DFT results

LDA on r2SCAN+rVV10 geometries predicts that a freestanding ZrO$_2$ membrane with (100) faces and 3 cation layers, derived from the tetragonal P42/nmc polymorph (clean slab, indexed to a 3.6 × 3.6 × 5.2 Å bulk cell) (remark: not checked against measurements) has an energy of the crystal that it was cut from relative to the bulk monoclinic (P21/c) phase of 54.7 meV per cation.
one-shot HSE06 on r2SCAN+rVV10 orbitals and geometries gives a free-standing (101) slab of polar orthorhombic (Pca21) Hf$_{0.5}$Zr$_{0.5}$O$_2$ with 8 cation layers (polar c axis, alternating Hf/Zr planes, 1 × (O → NH) per 37 Å² surface cell on each side) (remark: not checked against measurements) an energy of the crystal that it was cut from relative to the bulk monoclinic (P21/c) phase of 66.1 meV per cation.
LDA on r2SCAN+rVV10 geometries predicts that a free-standing (111) slab of polar orthorhombic (Pca21) HfO$_2$ with 5 cation layers (polar axis along c, 1 H$_2$O adsorbed on each surface per 45 Å² cell) (remark: not checked against measurements) has an energy of the crystal that it was cut from relative to the bulk monoclinic (P21/c) phase of 48.6 meV per cation.